Calculated properties

C18H20O4 (space group P-1, triclinic) by r2SCAN+rVV10 → energy above hull 207 meV/atom, cohesive energy 4.88 eV/atom, density 1.43 g/cm³
Cu2Mn3V(PO4)6 (space group P1, triclinic) by r2SCAN+U → net magnetic moment 0.00 μB/atom
Tl2SmP2S7 (space group C2/c, monoclinic) by r2SCAN+rVV10 → electron mass (along b) 0.66 m_e, electron mass (at 4° from [10−1]) 1.3 m_e, electron mass (at 9° from [101]) 4.1 m_e
Rb3Sr2CaCl9 (space group P-3m1) by DFT-r2SCAN → r2SCAN gap without the coupling 5.52 eV
Ti6MnRh5 (space group Cmmm, orthorhombic) by DFT-r2SCAN → states at the Fermi level per eV per atom of its element (Ti 3d) 1.11, states at the Fermi level per eV per atom of its element (Mn 3d) 0.62, states at the Fermi level per eV per atom of its element (Rh 4d) 0.69
Bi3InSn2Se8 (space group C2/m, monoclinic) by DFT-HSE06 → calculated band gap 0.65 eV
Sn3O4 (space group P42/mbc) by DFT-r2SCAN → bulk over shear modulus 3.24, longitudinal sound speed 3.93 km/s, transverse sound speed 1.84 km/s, mean sound speed 2.07 km/s, Debye temperature 241 K, minimum lattice thermal conductivity 0.65 W/(m K)
CaMnBr4 (space group C2/m) by r2SCAN+U+rVV10 → formation energy -1.76 eV/atom